When an O atom (bonded to 3 In and 1 Zn; 3.40 Å from the defect) at an O vacancy holding two H (charge 0; as two H on metals; the missing O was bonded to 2 In and 1 Zn; nearest metals In at 2.0 Å, In at 2.1 Å, Zn at 2.2 Å, Ga at 2.9 Å and Zn at 3.3 Å) in amorphous InGaZnO₄ quenched at 3 K/ps is calculated with r²SCAN (remark: not checked against measurements; a learned potential made the glass; with the core hole its sign may differ), the O 1s XPS binding energy shift (initial-state approximation) referenced to the mean of all O sites in the defect-free film is -0.16 eV and the O 1s binding energy shift without final-state effects, relative to the same atom in the absence of the defect is 0.17 eV.